Formula	Theory	Remark	Free energy of adsorption with harmonic vibrational contributions at 200 °C and 10 Pa [eV]	Free energy of adsorption with harmonic vibrational contributions at 300 °C and 10 Pa [eV]	Free energy of adsorption with harmonic vibrational contributions at 400 °C and 10 Pa [eV]
SiH3N(CH3)2 on Si-terminated RhSi(011) (MnP prototype, axes b < a < c)	r2SCAN+rVV10//rev-vdW-DF2	the same calculation in rev-vdW-DF2 missed its lab check on binding energies; some starts fell apart, so it may be short-lived	-0.55	-0.26	0.03